DFT results

CoAuAg₂ intermetallic in Pmm2, orthorhombic, ferromagnetic (100) planes stacked antiferromagnetically | DFT (PBEsol) | calculated density 12.79 g/cc | mean nearest-neighbour (NN) spacing 2.722 Å